{"compound": "Mo(110)/w-Al0.67Sc0.33N(0001)/Mo(110) capacitor in short circuit", "system": "8 cation planes thick, ordered alloy with zigzag chains of the rarer cation, at +1% biaxial strain, bcc Mo strained to fit the film, abrupt single-domain model", "method": "LDA on r²SCAN+rVV10 geometries", "remark": "the same calculation in HSE06 missed its lab check", "φBn at the interface where P points from the electrode into the film [eV]": 0.68, "EC − EF at the interface that the polarisation points towards [eV]": 0.95, "hole SBH at the interface on the tail side of the polarization vector [eV]": 1.92, "p-type SBH (polarization into the interface) [eV]": 1.65}
{"compound": "a shorted capacitor of polar (Pca21) Hf0.5Zr0.5O2 (001) between W(110) electrodes", "system": "8 cation planes thick, ordered alloy, bcc W strained to fit the film, abrupt single-domain model, polarization counted from cubic fluorite, with Zr in place of all the outermost cations at its top interface, polarized toward the top interface", "method": "RPBE on r²SCAN+rVV10 geometries", "remark": "the same calculation in HSE06 missed its lab check", "φBn at the interface where P points from the electrode into the film [eV]": 1.38, "EC − EF at the interface that the polarisation points towards [eV]": 1.91, "hole SBH at the interface on the tail side of the polarization vector [eV]": 2.78, "p-type SBH (polarization into the interface) [eV]": 2.26}
{"compound": "short-circuited IrO2(100)/Hf0.5Zr0.5O2(001)/IrO2(100) capacitor with a polar Pca2_1 film and O-terminated electrodes", "system": "8 cation planes thick, ordered alloy, rutile IrO2 strained to fit the film, abrupt single-domain model, polarization counted from cubic fluorite, with 1/2 O added and 1/2 H added for each outermost cation at its top interface, polarized toward the top interface", "method": "TASK on r²SCAN+rVV10 geometries", "remark": "the same calculation in HSE06 missed its lab check; sensitive to spin", "φBn at the interface where P points from the electrode into the film [eV]": 4.22, "EC − EF at the interface that the polarisation points towards [eV]": 4.37, "hole SBH at the interface on the tail side of the polarization vector [eV]": 1.14, "p-type SBH (polarization into the interface) [eV]": 0.99}
{"compound": "NbN/Hf0.5Zr0.5O2/NbN capacitor (polar Pca2_1 (001) film, (110) electrodes, short-circuited)", "system": "8 cation planes thick, ordered alloy, rock-salt NbN strained to fit the film, abrupt single-domain model, polarization counted from cubic fluorite", "method": "PBEsol on r²SCAN+rVV10 geometries", "remark": "the same calculation in HSE06 missed its lab check", "EC − EF at the interface that the polarisation points towards [eV]": 0.27}
{"compound": "Ru/o-Hf0.5Zr0.5O2/Ru stack in short circuit ((111)-oriented Pca2_1 film, (0001)-oriented metal)", "system": "6 cation planes thick, ordered alloy, hcp Ru strained to fit the film, abrupt single-domain model, polarization counted from cubic fluorite, with Sn in place of all the outermost cations at its top interface, polarized toward the top interface", "method": "RPBE on r²SCAN+rVV10 geometries", "remark": "the same calculation in HSE06 missed its lab check", "φBn at the interface where P points from the electrode into the film [eV]": 1.65, "EC − EF at the interface that the polarisation points towards [eV]": 1.96, "hole SBH at the interface on the tail side of the polarization vector [eV]": 2.51, "p-type SBH (polarization into the interface) [eV]": 2.21}
{"compound": "W/o-ZrO2/W stack in short circuit ((001)-oriented Pca2_1 film, (110)-oriented metal)", "system": "8 cation planes thick, bcc W strained to fit the film, abrupt single-domain model, polarization counted from cubic fluorite, with 1/2 F added for each outermost cation at its top interface, polarized away from the top interface", "method": "r²SCAN+rVV10", "remark": "the same calculation in HSE06 missed its lab check", "φBn at the interface where P points from the electrode into the film [eV]": 1.30, "EC − EF at the interface that the polarisation points towards [eV]": 1.89, "hole SBH at the interface on the tail side of the polarization vector [eV]": 3.11, "p-type SBH (polarization into the interface) [eV]": 2.52}
{"compound": "short-circuited TiN(111)/Hf0.5Zr0.5O2(001)/TiN(111) capacitor with a polar Pca2_1 film and Ti-terminated electrodes", "system": "8 cation planes thick, ordered alloy, rock-salt TiN strained to fit the film, abrupt single-domain model, polarization counted from cubic fluorite, with Nb in place of the metal of the electrode's first plane at its top interface, polarized toward the top interface", "method": "LDA on r²SCAN+rVV10 geometries", "remark": "the same calculation in HSE06 missed its lab check", "φBn at the interface where P points from the electrode into the film [eV]": 0.79, "EC − EF at the interface that the polarisation points towards [eV]": 1.55, "hole SBH at the interface on the tail side of the polarization vector [eV]": 3.22, "p-type SBH (polarization into the interface) [eV]": 2.46}
{"compound": "short-circuited RuO2(100)/Hf0.5Zr0.5O2(001)/RuO2(100) capacitor with a polar Pca2_1 film and O-terminated electrodes", "system": "8 cation planes thick, ordered alloy, rutile RuO2 strained to fit the film, abrupt single-domain model, polarization counted from cubic fluorite, with 1/2 O added for each outermost cation at its top interface, polarized toward the top interface", "method": "PBEsol with a finer k-mesh on r²SCAN+rVV10 geometries", "remark": "the same calculation in HSE06 missed its lab check", "φBn at the interface where P points from the electrode into the film [eV]": 3.13, "EC − EF at the interface that the polarisation points towards [eV]": 3.58, "hole SBH at the interface on the tail side of the polarization vector [eV]": 0.95, "p-type SBH (polarization into the interface) [eV]": 0.50}
{"compound": "a shorted capacitor of tetragonal (P4mm) PbZr0.5Ti0.5O3 (001) between Rh(001) electrodes", "system": "16 cation planes thick, ending in (Zr,Ti)O2 below and PbO above, ordered alloy, fcc Rh strained to fit the film, single domain, polarized toward the top interface", "method": "PBEsol on r²SCAN+rVV10 geometries", "remark": "the same calculation in HSE06 missed its lab check; the electrode is strained by up to 6.0%", "φBn at the interface where P points from the electrode into the film [eV]": 1.25, "EC − EF at the interface that the polarisation points towards [eV]": 1.03, "hole SBH at the interface on the tail side of the polarization vector [eV]": 1.15, "p-type SBH (polarization into the interface) [eV]": 1.36}
{"compound": "Mo/o-ZrO2/Mo stack in short circuit ((001)-oriented Pca2_1 film, (110)-oriented metal)", "system": "8 cation planes thick, bcc Mo strained to fit the film, abrupt single-domain model, polarization counted from cubic fluorite, with 1/2 O added and 1/2 H added for each outermost cation at its top interface, polarized away from the top interface", "method": "TASK on r²SCAN+rVV10 geometries", "remark": "the same calculation in HSE06 missed its lab check", "φBn at the interface where P points from the electrode into the film [eV]": 1.55, "EC − EF at the interface that the polarisation points towards [eV]": 1.66, "hole SBH at the interface on the tail side of the polarization vector [eV]": 3.56, "p-type SBH (polarization into the interface) [eV]": 3.45}
{"compound": "a shorted capacitor of wurtzite Zn0.67Mg0.33O (0001) between Rh(111) electrodes", "system": "8 cation planes thick, ordered alloy with zigzag chains of the rarer cation, fcc Rh strained to fit the film, abrupt single-domain model", "method": "r²SCAN+rVV10", "remark": "the same calculation in HSE06 missed its lab check; a band edge is near the Fermi level in r2SCAN+rVV10, so carriers may spill into the film", "φBn at the interface where P points from the electrode into the film [eV]": 0.27, "EC − EF at the interface that the polarisation points towards [eV]": 0.82, "hole SBH at the interface on the tail side of the polarization vector [eV]": 1.87, "p-type SBH (polarization into the interface) [eV]": 1.32}
{"compound": "a shorted capacitor of tetragonal (P4mm) PbZr0.5Ti0.5O3 (001) between Ni-ended NiAl(001) electrodes", "system": "16 cation planes thick, ending in (Zr,Ti)O2 below and PbO above, ordered alloy, CsCl-type NiAl strained to fit the film, abrupt single-domain model, polarized away from the top interface", "method": "HSE06 band edges on the r²SCAN+rVV10 line-up", "remark": "this method missed its lab check; carriers spilled into the film in r2SCAN+rVV10, so barriers and fields reflect a pinned band edge, not the interface", "φBn at the interface where P points from the electrode into the film [eV]": 1.92, "EC − EF at the interface that the polarisation points towards [eV]": 0.15, "hole SBH at the interface on the tail side of the polarization vector [eV]": 1.64, "p-type SBH (polarization into the interface) [eV]": 3.41}
{"compound": "short-circuited RuAl/KNbO3/RuAl (001) heterostructure with Ru-terminated RuAl and with KNbO3 in the tetragonal P4mm phase", "system": "16 cation planes thick, ending in NbO2 below and KO above, CsCl-type RuAl strained to fit the film, abrupt single-domain model, polarized toward the top interface", "method": "spin-polarized r²SCAN+rVV10 on geometries relaxed without spin", "remark": "the same calculation in HSE06 missed its lab check; the electrode is strained by up to 5.8%; sensitive to the k-mesh; carriers spilled into the film in r2SCAN+rVV10, so barriers and fields reflect a pinned band edge, not the interface", "φBn at the interface where P points from the electrode into the film [eV]": 0.44, "EC − EF at the interface that the polarisation points towards [eV]": -0.24, "hole SBH at the interface on the tail side of the polarization vector [eV]": 1.53, "p-type SBH (polarization into the interface) [eV]": 2.22}
{"compound": "short-circuited TiC(111)/Hf0.5Zr0.5O2(001)/TiC(111) capacitor with a polar Pca2_1 film and Ti-terminated electrodes", "system": "8 cation planes thick, ordered alloy, rock-salt TiC strained to fit the film, abrupt single-domain model, polarization counted from cubic fluorite", "method": "LDA on r²SCAN+rVV10 geometries", "remark": "the same calculation in HSE06 missed its lab check; the film became distorted at an interface", "φBn at the interface where P points from the electrode into the film [eV]": 0.67, "EC − EF at the interface that the polarisation points towards [eV]": 0.28}
{"compound": "a shorted capacitor of tetragonal (P4mm) PbZr0.5Ti0.5O3 (001) between Pd(001) electrodes", "system": "16 cation planes thick, ending in (Zr,Ti)O2 below and PbO above, ordered alloy, fcc Pd strained to fit the film, single domain, polarized toward the top interface", "method": "RPBE on r²SCAN+rVV10 geometries", "remark": "the same calculation in HSE06 missed its lab check; sensitive to the k-mesh; sensitive to spin", "φBn at the interface where P points from the electrode into the film [eV]": 1.60, "EC − EF at the interface that the polarisation points towards [eV]": 1.83, "hole SBH at the interface on the tail side of the polarization vector [eV]": 0.88, "p-type SBH (polarization into the interface) [eV]": 0.66}
{"compound": "metal-ferroelectric-metal stack of (001)-oriented Pca2_1 Hf0.5Zr0.5O2 and Si-terminated CoSi2(001) at zero bias", "system": "8 cation planes thick, ordered alloy, fluorite-type CoSi2 strained to fit the film, abrupt single-domain model, polarization counted from cubic fluorite, with 1/2 O removed and 1/2 F added for each outermost cation at its top interface, polarized away from the top interface", "method": "RPBE on r²SCAN+rVV10 geometries", "remark": "the same calculation in HSE06 missed its lab check; the electrode is strained by up to 5.1%", "φBn at the interface where P points from the electrode into the film [eV]": 1.03, "EC − EF at the interface that the polarisation points towards [eV]": 1.35, "hole SBH at the interface on the tail side of the polarization vector [eV]": 3.11, "p-type SBH (polarization into the interface) [eV]": 2.79}